Sm2Mn3Sb4S12 [C2/m]; RPBE (remark: 4f moments left out); site-resolved spin magnetic moment of Mn 4.20 μ_B